* triclinic Li1 O6 V3 (P1): r²SCAN+U hole mass 11° off [1−11] 4.0 m₀, hole mass 14° off [110] 13 m₀, hole mass 10° off [1−1−1] 30 m₀
* monoclinic F8 Ge1 K2 (C2/m): DFT (r2SCAN) m_h* (∥ b) 6.5 m₀, effective hole mass along a direction 7° from the a axis 9.4 m₀
* monoclinic Rb3 Te4 U1 (P2/c): r²SCAN+rVV10 effective mass of holes at 8° to the bc-plane normal 8.9 m₀, m_h* (∥ b) 9.0 m₀, hole effective mass at 8° from the c axis 13 m₀
* Ce4O3Cl4 (Pmm2): r²SCAN+U hole effective mass along c 2.6 m₀, hole effective mass along a 5.6 m₀, m_h* (∥ b) 8.7 m₀
* triclinic O6 Ti2 Zr1 (P1): DFT (r2SCAN) effective mass of holes at 11° to the bc-plane normal 2.0 m₀, hole effective mass at 16° from the b axis 4.5 m₀, hole effective mass at 12° from the normal to the ab plane 6.5 m₀
* orthorhombic Ag2 Fr2 Te4 Zr1 (C222): r²SCAN+rVV10 m_h* (∥ b) 0.58 m₀, hole effective mass along c 1.0 m₀, hole effective mass along a 1.6 m₀
* monoclinic C2H4O2N2 (P21/c): r²SCAN+rVV10 m_h* (⊥ ab plane) 1.6 m₀, m_h* (∥ b) 3.5 m₀, hole effective mass along a 11 m₀
* triclinic Cl3 I1 N1 V1 (P-1): r²SCAN+U+rVV10 hole effective mass at 4° from the b axis 1.1 m₀, hole mass 16° off [1−11] 7.5 m₀, effective hole mass along a direction 25° from the a axis 14 m₀
* tetragonal strontium tin oxide (SrSnO3) (P4/mbm): DFT (r2SCAN) effective hole mass parallel to the ab plane 2.7 m₀, hole effective mass along c 0.99 m₀
* monoclinic Br4 F2 Rb2 Zr1 (C2/m): r²SCAN+rVV10 hole effective mass at 4° from the normal to the ab plane 0.84 m₀, m_h* (∥ b) 1.1 m₀, effective hole mass along a direction 4° from the a axis 9.0 m₀
* orthorhombic Mn1 O4 Sb1 (Pbcn): r²SCAN+U hole effective mass along c 1.4 m₀, m_h* (∥ b) 6.0 m₀, hole effective mass along a 6.9 m₀
* triclinic MgFe2(PO4)2(OH)2·8H2O (P-1): r²SCAN+U effective mass of holes in the [1−10] direction 1.1 m₀, hole mass 19° off [110] 20 m₀
* KTaVO5 (C2/c): r²SCAN+U effective mass of holes at 13° to the bc-plane normal 3.1 m₀, hole effective mass at 13° from the c axis 11 m₀
* monoclinic Br5 Cs1 Zn2 (P21/m): r²SCAN+rVV10 hole effective mass at 8° from the c axis 1.2 m₀, effective mass of holes at 8° to the bc-plane normal 4.1 m₀, m_h* (∥ b) 10 m₀
* monoclinic C13H14Cl2N2Pb (P21/m): r²SCAN+rVV10 effective hole mass along a direction 4° from the a axis 2.4 m₀, m_h* (∥ b) 9.1 m₀, hole effective mass at 4° from the normal to the ab plane 15 m₀
* PbHgIn2I4 (C2/m): r²SCAN+rVV10 m_h* (∥ b) 0.21 m₀, hole mass 18° off [10−1] 0.88 m₀, effective mass of holes in the [101] direction 2.7 m₀